Simulation summary

| Compound | Symmetry | Case | Theory | Remark | Result |
|---|---|---|---|---|---|
| tetragonal SrCdTi2N4 | #99 | - | hybrid DFT (HSE06) | - | formation energy from the elements -1.09 eV per atom |
| tetragonal Ir5Ni3 | #119 | -2.4% biaxial strain in the (001) plane | CHGNet 0.3.0 (machine-learned potential) | - | V/N 13.0 Å3/atom |
| orthorhombic tin monoxide | #31 | +6.75% shear strain between [100] and [001] | mTASK | - | electron band mass 0.37 m₀ |
| orthorhombic Ca2BiInS5 | #36 | - | DFT (r2SCAN) | - | harmonic mean of the directional hole effective masses 0.621 m₀ |
| tetragonal NbZnNO | #129 | - | BEEF-vdW | - | formation energy from the elements -0.61 eV per atom |
| Pd7Tl | Fm-3m | - | GFN1-xTB (tight binding) | without LO-TO splitting | highest Γ-point phonon frequency 180 cm⁻¹ |
| RuCo2GeSi2 | Amm2 | +1% uniaxial strain along [001] | DFT-PBEsol | - | cell length a 2.848 Å; length of lattice vector b 4.024 Å; unit cell dimension c 12.24 Å; density 8.231 g cm⁻³; average nearest-neighbour interatomic distance 2.449 Å; shortest bond length from Si to its first coordination sphere 2.417 Å |
| tetragonal TiNi2Zn | #123 | - | DFT (r2SCAN) | - | DOS near E_F (about ±0.2 eV) 0.761 states/eV per atom; average Fermi velocity 3.257 10⁵ m/s; shear modulus (VRH average) 56.15 GPa; Hill Young's modulus E_H 151.5 GPa; elastic stiffness constant C11 205.2 GPa; elastic stiffness constant C12 160.2 GPa |